Computed values

the trigonal In2AlN3(10-10) surface (space group P-3m1) (10.9 Å slab) was studied in hybrid DFT (HSE06), where its calculated electronic band gap equals 0.00 eV. Within DFT (r2SCAN), NaScP2O7 (space group C2) is found to have a formation energy per atom of -2.89 eV atom⁻¹.